Calculated properties

* CrV2Te3Se [Cm]: r2SCAN μ_0M 0.57 T, spin polarisation P(E_F) 95 %